{"compound": "Rb3Na2SiP3", "space_group": "Ibam", "method": "LAK", "magnetic moment [μ_B/atom]": 0.00}
{"compound": "Ge5C2F2", "space_group": "P-3m1", "method": "r2SCAN+rVV10", "magnetic moment [μ_B/atom]": 0.00}
{"compound": "Nb2MoO6", "space_group": "P-1", "method": "r²SCAN", "magnetic moment [μ_B/atom]": 0.00}
{"compound": "Sc6CoSb2", "space_group": "P-62m", "method": "GGA-PBEsol", "magnetic moment [μ_B/atom]": 0.00}